compound, space group, system, method, atomic spin population (Voronoi partitioning) [electrons]
zinc-blende InP, F-43m, "Fe on In's site, charge -1, spin 2, about D2d symmetry, nucleus: P with 1 Fe at 2.43 Å and 3 In at 2.54 to 2.55 Å, 2.43 Å from the atom with the most spin, mean of 4 alike", r2SCAN on HSE06 geometries, 0.049